Calculations on orthorhombic Cu2Li2SiTe3Se in Pmn21 with DFT-r2SCAN yield a shear modulus of 22 GPa and a Young's modulus of 57 GPa. With DFT-r2SCAN, we obtain for TaMoSe2S2 in P2/c a shear modulus of 21 GPa and a Young's modulus of 54 GPa. With r2SCAN+U, we obtain for BeV2O4 in P21/c a shear modulus of 108 GPa and a Young's modulus of 277 GPa. Calculations on orthorhombic PdY2Se in Cmcm with DFT-r2SCAN yield a shear modulus of 35 GPa and a Young's modulus of 92 GPa. With r2SCAN+U+rVV10, we obtain for MnV2F12 in P21 a shear modulus of 13 GPa and a Young's modulus of 32 GPa. Calculations on tetragonal Be2PoTe in P-4m2 with DFT-r2SCAN yield a shear modulus of 38 GPa and a Young's modulus of 93 GPa. Calculations on rhombohedral Cu2ZrScAs3 in R3m with DFT-r2SCAN yield a shear modulus of 48 GPa and a Young's modulus of 126 GPa. With DFT-r2SCAN, we obtain for orthorhombic ZrLuN2 in Pmma a shear modulus of 166 GPa and a Young's modulus of 398 GPa. Calculations on triclinic Mg2TcB6F24 in P-1 with r2SCAN+rVV10 yield a shear modulus of 14 GPa and a Young's modulus of 35 GPa. With DFT-r2SCAN, we obtain for tetragonal ZnThAsN in P4/nmm a shear modulus of 46 GPa and a Young's modulus of 116 GPa. With DFT-r2SCAN, we obtain for Zr4W3Mo3Re2 in C2/m a shear modulus of 81 GPa and a Young's modulus of 217 GPa. With r2SCAN+U, we obtain for Ca2HfTiO6 in P21/c a shear modulus of 105 GPa and a Young's modulus of 263 GPa.